Simulation summary

(-211) TB in monoclinic HfO2
functional: hybrid DFT (HSE06)
remark: not checked against measurements
grain-boundary energy, γ_GB: 1.436 J m⁻²

non-crystalline In–Ga–Zn oxide with [In]:[Ga]:[Zn] = 1:1:2, In atom (bonded to 6 O at 2.12 to 2.30 Å), pristine structure from quench run 6
functional: HSE06 on r2SCAN geometries
remark: such values missed their lab check, which had only other elements; a learned potential made the glass
nuclear quadrupole interaction constant C_Q(¹¹⁵In): -135 MHz